DFT results

Compound, Space group, Case, Theory, Remark, Result
Ge2Si, "Pmn2_1, no. 31", "gallium substituting for germanium (GaGe) (next to 3 Ge and 1 Si), 1/16 substitution", LAK, doubtful: it includes the strain energy of another functional's geometry, substitution energy 0.36 eV
NiZn intermetallic, -, "thin film exposing the (110) face, film thickness ~8 Å", DFT (PBEsol), -, work function φ 4.61 eV